First-principles data

With r²SCAN, we obtain for Mo$_{3}$Fe$_{2}$CuN (space group Fd-3m, #227) a V/N of 12.4 Å³ per atom.

With HSE06, we obtain for RuTeSe (space group P213) a V/N of 19.6 Å³ per atom.

Calculations on Ni$_{2}$O$_{3}$ (space group R-3c, #167) with r²SCAN yield a V/N of 8.9 Å³ per atom.

Calculations on CaZnBi$_{2}$ (space group I4/mmm, #139) with r2SCAN+rVV10 yield a ρ of 8.02 g/cc, an E$_{hull}$ (compound itself excluded from the hull) of 44 meV atom⁻¹, a cohesive energy of the solid of 2.71 eV per atom and an electronic DOS g(E$_{F}$) of 0.17 per eV per atom.